First-principles data

| Compound | Symmetry | System | Method | Result | observed |
|---|---|---|---|---|---|
| Ca7MgZr8(BO3)16 | R-3 | treated as non-magnetic | PBE0 | mass density 3.67 g/cc | - |
| Rb2TiP2 | Ibam | - | optB86b-vdW | mass density 3.00 g/cc; formation energy ΔE_cp relative to the most competing phases 6 meV atom⁻¹ | - |
| Ho4O4S3 | Amm2 | - | r2SCAN+rVV10 | mass density 7.55 g/cc; formation energy ΔE_cp relative to the most competing phases 24 meV atom⁻¹ | - |
| Pt7Ag4 | R-3m | - | r²SCAN | mass density 17.16 g/cc; formation energy ΔE_cp relative to the most competing phases 10 meV atom⁻¹; energy of cohesion 4.71 eV per atom; density of states at the Fermi energy 0.73 per eV per atom | - |
| CoMnN2 | R3m | - | r²SCAN | mass density 5.75 g/cc; formation energy ΔE_cp relative to the most competing phases 103 meV atom⁻¹; energy of cohesion 4.58 eV per atom; density of states at the Fermi energy 0.31 per eV per atom | - |
| fluorite-type copper dialuminide | - | - | r²SCAN | mass density 4.14 g/cc; formation energy ΔE_cp relative to the most competing phases -51 meV atom⁻¹; energy of cohesion 3.90 eV per atom; density of states at the Fermi energy 0.27 per eV per atom | CuAl2 (θ, I4/mcm): density 4.27 g/cm³ |
| CdBeS2 | Pna21 | - | r²SCAN | mass density 4.03 g/cc; formation energy ΔE_cp relative to the most competing phases 30 meV atom⁻¹; energy of cohesion 3.67 eV per atom | - |
| LiHfSe2 | P-3m1 | - | r²SCAN | mass density 7.20 g/cc; formation energy ΔE_cp relative to the most competing phases 13 meV atom⁻¹; energy of cohesion 4.72 eV per atom; density of states at the Fermi energy 0.34 per eV per atom | - |
| scheelite-type samarium(III) arsenate | - | - | r²SCAN | mass density 6.52 g/cc; formation energy ΔE_cp relative to the most competing phases -262 meV atom⁻¹ | - |
| K8Li31Al8O32 | P1 | - | r²SCAN | mass density 2.37 g/cc; formation energy ΔE_cp relative to the most competing phases 24 meV atom⁻¹; energy of cohesion 4.51 eV per atom | - |
| Fe3In3Si2 | P-1 | - | r²SCAN | mass density 7.22 g/cc; formation energy ΔE_cp relative to the most competing phases 330 meV atom⁻¹; energy of cohesion 3.64 eV per atom; density of states at the Fermi energy 0.29 per eV per atom | - |
| B1 scandium phosphide | - | - | r²SCAN | mass density 3.35 g/cc; formation energy ΔE_cp relative to the most competing phases -267 meV atom⁻¹; energy of cohesion 5.40 eV per atom; density of states at the Fermi energy 0.10 per eV per atom | density 3.365 g/cm³ (NaCl type, powder, x-ray density), cohesive energy 1062 kJ/mol (heats of formation) |
| ordered K0.5Li0.5BiS2 | R-3m | - | r2SCAN+rVV10 | mass density 5.13 g/cc; formation energy ΔE_cp relative to the most competing phases 6 meV atom⁻¹; energy of cohesion 3.40 eV per atom | - |
| Ca7FeTa32O88 | C2 | - | r²SCAN | mass density 7.60 g/cc; formation energy ΔE_cp relative to the most competing phases 7 meV atom⁻¹; energy of cohesion 7.26 eV per atom | - |
| ordered Sr0.5Ca0.5O2 | C2/m | - | r²SCAN | mass density 4.09 g/cc; formation energy ΔE_cp relative to the most competing phases 53 meV atom⁻¹; energy of cohesion 4.62 eV per atom | - |
| Y3Al | Pm-3m | - | r²SCAN | mass density 4.42 g/cc; formation energy ΔE_cp relative to the most competing phases 67 meV atom⁻¹; energy of cohesion 4.18 eV per atom; density of states at the Fermi energy 0.79 per eV per atom | - |